| formula | space group | system | functional | result |
|---|---|---|---|---|
| Ga3AlP2SbAs | P1 | - | HSE06 | atomic volume 22.9 Å^3/atom |
| Mg2AlSi2 | Immm | +1.6% uniaxial strain along [010], other dimensions held | LDA | density of states within about 0.2 eV of the Fermi energy 0.337 states/eV per atom; energy difference ΔE with respect to the unstrained lattice 2.756 meV atom⁻¹; axial stress under uniaxial loading (tensile positive) 2.670 GPa |
| PdCu4Ni2 | P-1 | - | r2SCAN | density of states within about 0.2 eV of the Fermi energy 0.706 states/eV per atom |
| BeZn3Te3S | R3m | - | LDA | theoretical E_g 1.14 eV |